We ran r²SCAN on the (103) surface of TaNb12In3 (Pmmm) and found that its specific surface energy is 2.25 J/m2.
When the (30-32) facet of hexagonal DyAuIn (P-62m, #189) is calculated with r²SCAN, the specific surface energy is 1.16 J/m2.
When the (113) surface of Sc2BiO (P4/nmm) is calculated with r²SCAN (remark: perhaps lowered by a distortion), the specific surface energy is 0.17 J/m2.
We ran r²SCAN on the (1-10) surface of Ni7PdGe8 (P-1) (no spin) (remark: perhaps lowered by a distortion) and found that its specific surface energy is 1.27 J/m2.
When the (011) facet of orthorhombic Fe6SiB2 (Immm, #71) is calculated with r²SCAN, the specific surface energy is 2.39 J/m2.
When the (121) facet of orthorhombic yttrium fluoride is calculated with r²SCAN, the specific surface energy is 0.85 J/m2.
We ran r²SCAN on the (111) facet of orthorhombic Sc6Ni2Pd (Immm, #71) (no spin) and found that its specific surface energy is 1.45 J/m2.
We ran r²SCAN on the (100) facet of orthorhombic silver metasilicate (Cmc2_1, #36) and found that its specific surface energy is 0.42 J/m2.
We ran r²SCAN on the (001) facet of monoclinic Sr2CaSn2N2 (P2_1/m, #11) (remark: perhaps lowered by a distortion) and found that its specific surface energy is 0.64 J/m2.
When the (20-25) facet of rhombohedral Sc2Ni3Be (R-3m, #166) (no spin) is calculated with r²SCAN, the specific surface energy is 1.84 J/m2.
We ran r²SCAN on the (11-22) facet of trigonal TlBaIO6 (P312, #149) and found that its specific surface energy is 0.71 J/m2.
We ran r²SCAN on the (110) facet of β-magnesium molybdate and found that its specific surface energy is 0.32 J/m2.